{"formula": "aqueous-phase reaction between H2O2 and Ge(SiH3)3(OSiH3) forming H2O and Ge(SiH3)2(OSiH3)2", "case": "undissociated molecules at 1 mol/L in pure water, no explicit solvent", "xc": "DLPNO-CCSD(T)/CBS//B3LYP-D4 plus ωB97M-V/SMD solvation", "remark": "checked against only a few measurements", "ΔG of reaction (25 °C) [kJ mol⁻¹]": -445.0}
{"formula": "aqueous-phase reaction between HF and Si(OH)(OSiH3)(NHSiH3)2 forming SiH3(OH) and SiF(OH)(NHSiH3)2", "case": "undissociated molecules at 1 mol/L in pure water, no explicit solvent", "xc": "r2SCAN-D4/SMD//B3LYP-D4", "remark": "checked against only a few measurements; the continuum hydrates HF too weakly", "ΔG of reaction (25 °C) [kJ mol⁻¹]": -33.0}
{"formula": "aqueous-phase reaction between HF and SiH(SiH3)2(SiH2OH) forming SiH2F(OH) and SiH2(SiH3)2", "case": "undissociated molecules at 1 mol/L in pure water, no explicit solvent", "xc": "LC-ωPBE-D3(BJ)/SMD//B3LYP-D4", "remark": "checked against only a few measurements; the continuum hydrates HF too weakly", "ΔG of reaction (25 °C) [kJ mol⁻¹]": -127.0}
{"formula": "aqueous-phase reaction between H2O2 and GeH2(OH)(SiH3) forming H2O and GeH2(OOH)(SiH3)", "case": "undissociated molecules at 1 mol/L in pure water, no explicit solvent", "xc": "PBE0-D3(BJ)/SMD//B3LYP-D4", "remark": "checked against only a few measurements", "ΔG of reaction (25 °C) [kJ mol⁻¹]": 7.1}
{"formula": "aqueous-phase reaction between H2O2 and Si(OH)3(OSiF3) forming SiF3(OOH) and Si(OH)4", "case": "undissociated molecules at 1 mol/L in pure water, no explicit solvent", "xc": "ωB97M-V/SMD//B3LYP-D4", "remark": "checked against only a few measurements", "ΔG of reaction (25 °C) [kJ mol⁻¹]": 40.4, "electronic energy of reaction [kJ mol⁻¹]": 45.0}
{"formula": "aqueous-phase reaction between SiHF2(GeH3) and H2O2 forming SiHF2(OGeH3) and H2O", "case": "undissociated molecules at 1 mol/L in pure water, no explicit solvent", "xc": "LC-ωPBE-D3(BJ)/SMD//B3LYP-D4", "remark": "checked against only a few measurements", "ΔG of reaction (25 °C) [kJ mol⁻¹]": -472.8}
{"formula": "H2O + Ga(OH)2(NHGa(OH)2(H2O))(H2O) → Ga(OH)2(NH2)(H2O) + Ga(OH)3(H2O) in aqueous solution", "case": "undissociated molecules at 1 mol/L in pure water, no explicit solvent", "xc": "LC-ωPBE-D3(BJ)/SMD//B3LYP-D4", "remark": "checked against only a few measurements", "ΔG of reaction (25 °C) [kJ mol⁻¹]": -10.7}
{"formula": "the aqueous reaction HF + SiCl3(OH) → HCl + SiFCl2(OH)", "case": "undissociated molecules at 1 mol/L in pure water, no explicit solvent", "xc": "LC-ωPBE-D3(BJ)/SMD//B3LYP-D4", "remark": "checked against only a few measurements; the continuum hydrates HF too weakly", "ΔG of reaction (25 °C) [kJ mol⁻¹]": -40.3}
{"formula": "aqueous-phase reaction between HF and Ge(OH)(GeH3)(SiH3)2 forming GeH4 and GeF(OH)(SiH3)2", "case": "undissociated molecules at 1 mol/L in pure water, no explicit solvent", "xc": "PBE0-D3(BJ)/SMD//B3LYP-D4", "remark": "checked against only a few measurements; the continuum hydrates HF too weakly", "ΔG of reaction (25 °C) [kJ mol⁻¹]": -23.9}
{"formula": "aqueous-phase reaction between Si(CH3)(OSiH3)3 and HF forming SiF(CH3)(OSiH3)2 and SiH3(OH)", "case": "undissociated molecules at 1 mol/L in pure water, no explicit solvent", "xc": "LC-ωPBE-D3(BJ)/SMD//B3LYP-D4", "remark": "checked against only a few measurements; the continuum hydrates HF too weakly", "ΔG of reaction (25 °C) [kJ mol⁻¹]": -26.1}
{"formula": "the aqueous reaction SiHF(SiH3)2 + H2O → HF + SiH(OH)(SiH3)2", "case": "undissociated molecules at 1 mol/L in pure water, no explicit solvent", "xc": "LC-ωPBE-D3(BJ)/SMD//B3LYP-D4", "remark": "checked against only a few measurements; the continuum hydrates HF too weakly", "ΔG of reaction (25 °C) [kJ mol⁻¹]": 30.5}
{"formula": "aqueous-phase reaction between HF and SiF(OH)2(CH2SiH3) forming SiH3(CH3) and SiF2(OH)2", "case": "undissociated molecules at 1 mol/L in pure water, no explicit solvent", "xc": "ωB97M-V/SMD//B3LYP-D4", "remark": "checked against only a few measurements; the continuum hydrates HF too weakly", "ΔG of reaction (25 °C) [kJ mol⁻¹]": -119.5, "electronic energy of reaction [kJ mol⁻¹]": -114.7}
{"formula": "aqueous reaction H3PO4 + Al(OH)2(OAlF2(H2O))(H2O) → P(O)(OH)2(OAlF2(H2O)) + Al(OH)3(H2O)", "case": "undissociated molecules at 1 mol/L in pure water, no explicit solvent", "xc": "DLPNO-CCSD(T)/CBS//B3LYP-D4 plus ωB97M-V/SMD solvation", "remark": "checked against only a few measurements", "ΔG of reaction (25 °C) [kJ mol⁻¹]": 1.3}
{"formula": "aqueous reaction H2O + Si(OH)3(C(SiH3)3) → Si(OH)4 + SiH3(CH(SiH3)2)", "case": "undissociated molecules at 1 mol/L in pure water, no explicit solvent", "xc": "r2SCAN-D4/SMD//B3LYP-D4", "remark": "checked against only a few measurements", "ΔG of reaction (25 °C) [kJ mol⁻¹]": -92.1}
{"formula": "aqueous reaction H3PO4 + In(OH)2(OInF(OH)(H2O))(H2O) → P(O)(OH)2(OInF(OH)(H2O)) + In(OH)3(H2O)", "case": "undissociated molecules at 1 mol/L in pure water, no explicit solvent", "xc": "LC-ωPBE-D3(BJ)/SMD//B3LYP-D4", "remark": "checked against only a few measurements", "ΔG of reaction (25 °C) [kJ mol⁻¹]": -8.8}
{"formula": "formation of [SiH2(BH3)(OSiH2OH)]⁻ and CH3COOH from [SiH2(BH3)(SiH2OH)]⁻ and CH3C(O)OOH in aqueous solution", "case": "undissociated molecules at 1 mol/L in pure water, no explicit solvent", "xc": "ωB97M-V/C-PCM//B3LYP-D4", "remark": "checked against only a few measurements", "ΔG of reaction (25 °C) [kJ mol⁻¹]": -538.2}